DFT results

With B2GP-PLYP-D3(BJ)//ωB97X-D3(BJ), we obtain for gaseous Zn(OiPr)2 (name: diisopropoxozinc) (remark: not checked against measurements) a vertical ionization energy of 9.56 eV, an AIE of 9.12 eV, an EA (adiabatic) of 0.39 eV and a VDE of the anion of 1.72 eV.